First-principles data

crystal & symmetry & system & theory & remark & result \\
\hline
gaseous OsS3 & - & name: osmium trisulfide & binary-encounter-Bethe (BEB) theory on G0W0 levels//ωB97X-D3(BJ) & not checked against measurements & peak total electron-impact ionisation cross-section 17.0 Å²; electron energy E_max at peak ionization cross section 62 eV \\
amorphous SiO2 surface at a coverage of 4.1 OH per nm² & - & Si atom (in C2H8NSi; bonded to 2 H and N, and to O of the surface) of the adsorbed product of the step O-SiH2(NEt2)* → O-SiH2(NHEt)* + CH2=CH2 (earlier: SiH2(NEt2)2 binds at O-H and loses NEt2 as HNEt2), surface coverage 0.69 nm⁻² & r2SCAN on r2SCAN+rVV10 geometries & one small patch, and a learned potential made the glass; the surface is metastable, as it has a lower form; the product may have lower forms & ground-state QTAIM charge of Si 2.90 e; Bader charge on core-ionised Si, counting the hole's positive charge 2.51 e; screening electrons gained by the adsorbate with the core hole (Bader count, which overstates charge transfer) 0.23 \\
rearranged form of amorphous Si3N4 with F and NH & - & one impact of a neutral 50 eV Ar atom, incident at 55° from the normal, on a line that passes 0.90 Å from H 0.7 Å above the top and 0.89 Å from N at the top, slab at 0 K & r2SCAN molecular dynamics & one trajectory, not a mean; a learned potential made the glass & largest depth attained by Ar along the inward normal from the uppermost host atom (negative above it) 1.03 Å; closest-approach distance r_min of the projectile to any fluorine atom 2.10 Å; closest-approach distance r_min of the projectile to any hydrogen atom 1.58 Å; closest-approach distance r_min of the projectile to any nitrogen atom 1.61 Å; closest-approach distance r_min of the projectile to any silicon atom 1.86 Å; maximum recoil energy of any Si target atom 2.70 eV \\
a-InGaZnO (In:Ga:Zn = 1:1:4) & - & O atom (bonded to 4 Zn at 1.89 to 2.06 Å), defect-free quenched configuration #5 & LAK on r2SCAN geometries & such values missed their lab check; a learned potential made the glass & ¹⁷O quadrupolar coupling constant C_Q 1.15 MHz \\
Si on Ga's site with added H near the interface of amorphous Al2O3 on β-Ga2O3(-201) & - & 2.3 Å into β-Ga2O3 from interface 1 & HISS & one site in one model; its depth differs with its charge; not checked against measurements & passivation reaction energy (negative if exothermic) exchanging atoms with H2 molecules (Fermi level at mid-gap of β-Ga2O3) -1.12 eV \\
amorphous SiOCN with 11 at.% H (Si40O40N18C10H14 model) & - & reaction Si-N + H2S → Si-SH + H-N of one molecule with one Si-N bond, at one 1.75 Å bond picked for a low product, with the attacked Si bonded to 2 O and 2 N, and the leaving N to 3 Si at angles of 125° and 126° to the bond, in the product & r2SCAN+rVV10 & the glass is a bond-switching model & Si···N separation of the attacked centre and the leaving atom 3.16 Å; distance between the attacked Si and the S of the molecule 2.09 Å; distance between the attacking molecule's sulfur and the transferring hydrogen 3.06 Å; distance d(N–H) between the leaving and transferred atoms 1.01 Å \\
4H-silicon carbide & P6_3mc & point defect Cl_C, 4H, 1×10²⁰ cm⁻³ neutral defects on hexagonal carbon sites, each with 1 unpaired electron & r2SCAN + T-matrix and Boltzmann transport & this method missed its lab check; leaves out scattering by the defect's spin or reorientation & average mass-only phonon-defect scattering rate at 2 THz 0.052 ns⁻¹; average mass-only phonon-defect scattering rate at 3 THz 0.28 ns⁻¹; average mass-only phonon-defect scattering rate at 4 THz 1.0 ns⁻¹; average mass-only phonon-defect scattering rate at 6 THz 7.9 ns⁻¹; average mass-only phonon-defect scattering rate at 8 THz 47 ns⁻¹; average mass-only phonon-defect scattering rate at 12 THz 23 ns⁻¹ \\
hydroxylated α-Al2O3(0001) (15.3 bridging OH/nm²) & - & loss peak (mostly the O-H stretch of OH bonded to two Al; the higher in wavenumber of 2 such) in the infrared difference spectrum (after less before, reacting groups only, field normal to the surface, 20 cm-1 line width) of the step O-H* + Si(nPr)Cl3 → O-Si(nPr)Cl2* + HCl, cell area 1.4 nm² & r2SCAN+rVV10 & such values missed their lab check in r2SCAN+rVV10; the product may have lower forms & harmonic vibrational frequency 3865 cm^-1 \\